When Hf at an interstitial site in c-silicon (charge +1, spin 3/2, about Td symmetry, nucleus: Si with 4 Si at 2.36 Å, 8.06 Å from the atom with the most spin, mean of 24 alike) is calculated with PBEsol on HSE06 geometries (remark: the isotropic part lacks core polarization), the ²⁹Si a_iso is -3.14 MHz and the anisotropic HF interaction constant b for ²⁹Si (defined by A∥ = a + 2b) is -0.09 MHz.
We ran DD-PBE0 on HSE06 geometries on a native Si interstitial in alpha-quartz silica in #154 (charge +1, spin 1/2, about C1 symmetry, nucleus: Si with 3 O at 1.59 to 1.62 Å and 1 Si at 2.30 Å, 2.3 Å from the atom with the most spin) (remark: the state is in doubt; the isotropic part lacks core polarization) and found that its ²⁹Si a_iso is -271 MHz and its anisotropic HF interaction constant b for ²⁹Si (defined by A∥ = a + 2b) is -17.0 MHz.
When As on Si's site next to a vacancy of C in 4H-SiC in P63mc (4H polytype, charge 0, spin 1/2, on the hexagonal site of Si and the quasi-cubic site of C, about Cs symmetry, nucleus: Si with 3 C at 1.88 Å, with the most spin) is calculated with PBEsol on HSE06 geometries (remark: the isotropic part lacks core polarization), the ²⁹Si a_iso is -359 MHz and the anisotropic HF interaction constant b for ²⁹Si (defined by A∥ = a + 2b) is -43.1 MHz.
When Si on N's site next to interstitial O in beta-Si3N4 in P63/m (charge 0, spin 1/2, on the N site with 3 Si at a mean 1.74 Å, about C1 symmetry, nucleus: Si with 3 N at 1.75 to 1.78 Å and 1 Si at 2.27 Å, 2.27 Å from the atom with the most spin) is calculated with DD-PBE0 on HSE06 geometries (remark: this charge is never the stable one; the isotropic part lacks core polarization), the ²⁹Si a_iso is 32.7 MHz and the anisotropic HF interaction constant b for ²⁹Si (defined by A∥ = a + 2b) is 2.75 MHz.
We ran PBEsol on HSE06 geometries on a vacancy–vacancy defect pair (V_Si–V_Ge) in zinc-blende SiGe (an ordered alloy, charge -3, spin 1/2, about C1 symmetry, nucleus: Si with 3 Ge at 2.41 to 2.51 Å, 5.55 Å from the atom with the most spin) (remark: sensitive to the k-mesh; rough, as it's sensitive to the k-mesh; the isotropic part lacks core polarization) and found that its ²⁹Si a_iso is 1.11 MHz and its anisotropic HF interaction constant b for ²⁹Si (defined by A∥ = a + 2b) is -1.78 MHz.